Simulation summary

| crystal | space group | system | method | remark | result |
|---|---|---|---|---|---|
| K4NaLiP2 | C2/m | - | PET-OMat-S+D3(BJ) (machine-learned potential) | - | θ_D from the mean sound velocity 231.9 K |
| orthorhombic Ir3Co | Pmmm | neutral Co-on-Ir antisite defect (next to 2 Co and 10 Ir), 32-atom host supercell | PBEsol | - | near-Fermi-level density of states (DOS, window half-width ≈ 0.4 eV) 1.165 states/eV per atom; spin polarization P close to the Fermi level -5.81 %; total spin moment m_s of the cell 11.51 Bohr magnetons; largest atomic spin magnetic moment 1.317 Bohr magnetons |
| cubic SrIn5 | F-43m | - | r2SCAN | - | near-Fermi-level density of states (DOS, window half-width ≈ 0.4 eV) 0.524 states/eV per atom |
| orthorhombic TiGeO4 | P21212 | Si dopant on a Ge site, site fraction 1/8 | PET-OMat-S (machine-learned potential) | - | ΔE_sub -2.60 eV |
| monoclinic In2F3 | C2/m | (010)-oriented surface, 6.5 Å thick | r2SCAN | - | IP 5.31 eV |
| trigonal TiPtTe4 | P-3m1 | Bi dopant on a Te site (next to 3 Ti), site fraction 1/16 | rev-vdW-DF2 | doubtful | near-Fermi-level density of states (DOS, window half-width ≈ 0.4 eV) 0.448 states/eV per atom |
| MnGaSn | - | slab model of the (001) surface, approximately 12 Å thick, with In on the outermost Sn sites | PBEsol | - | average nearest-neighbor distance ⟨d_NN⟩ 2.634 Å; height difference Δz between the highest and lowest atoms 10.11 Å; nearest-neighbour distance from a substitution site to the rest of the slab 2.837 Å |
| orthorhombic Fr4RbBr5 | Immm | (010)-oriented surface, 3.6 Å thick | HSE06 | - | electron affinity (EA) 1.34 eV |
| monoclinic Ba2Nb2O7 | P21 | Na dopant on a Ba site (12-fold site), site fraction 1/8 | r2SCAN | - | total spin moment m_s of the cell 1 Bohr magnetons; largest atomic spin magnetic moment 0.113 Bohr magnetons |
| tetragonal Re8CrFeSi6 | I-42m | - | PBEsol | - | calculated band gap 0.00 eV |
| monoclinic Mg8In3 | C2/m | (110)-oriented surface, 8.1 Å thick | HSE06 | - | calculated band gap 0.00 eV |
| monoclinic barium diazide | P21/m | Ge dopant on a N site (site 5 of 6), site fraction 1/48 | r2SCAN+rVV10 | - | total spin moment m_s of the cell 1 Bohr magnetons; largest atomic spin magnetic moment 0.567 Bohr magnetons |
| orthorhombic UPO4Cl | Cmcm | S dopant on a Cl site, site fraction 1/4 | r2SCAN | doubtful | near-Fermi-level density of states (DOS, window half-width ≈ 0.4 eV) 0.250 states/eV per atom; spin polarization P close to the Fermi level 99.99 % |
| TiO | P-62m | Cr substituting for Ti (3-fold site), 1 in 18 | r2SCAN+rVV10 | - | ΔE_sub 2.76 eV |
| trigonal Cs2CoSe2F | P-3m1 | - | DD-r2SCANH+SOC | - | calculated band gap 1.89 eV |
| beta-molybdenum digermanide | - | - | optB88-vdW | - | near-Fermi-level density of states (DOS, window half-width ≈ 0.4 eV) 0.246 states/eV per atom |
| Sc5SbSe5 | - | slab model of the (100) surface, thickness: approx. 12 Å, indexing: ordered cell, substitution: In for outermost Sc | r2SCAN | doubtful | E_vac − E_F 5.25 eV |
| rhombohedral Mn5Al8 | R3m | - | PBEsol+DMFT | - | highest long-lived on-site d-electron moment in the paramagnetic (PM) phase 0.754 Bohr magnetons; highest instantaneous on-site magnetic moment of the d electrons 2.106 Bohr magnetons |
| MgS2C2O6F6 | R-3 | sheet, 1 layer | HSE06+D3 | - | electron affinity (EA) 0.57 eV |
| Fe2Co3Ni2 | - | (100) film, about 8 Å thick (on the ordered crystal's own axes), with Mn for the outermost Fe | HSE06 | - | calculated band gap 0.00 eV |
| monoclinic disilicon carbide | P2/m | (010)-oriented surface, 7.7 Å thick | HSE06 | doubtful: it includes the strain energy of another functional's geometry | surface formation energy 2.01 J m-2 |
| trigonal SrRu2O6 | P-31m | (11-20)-oriented surface, 10.5 Å thick | HSE06 | doubtful: the k-points may have missed a band edge, or a crossing of bands | electron affinity (EA) 5.25 eV |
| orthorhombic LaPt2Ge | Cmcm | (100)-oriented surface, 10.2 Å thick | r2SCAN | - | E_vac − E_F 3.64 eV |
| AlInSe5 | Cc | - | r2SCAN+D3(BJ) | - | reciprocal of the direction-averaged inverse hole effective mass 1.256 mₑ; excess enthalpy over a mechanical mixture of Cc In2Se5 and Cc Al2Se5 10.07 meV/atom |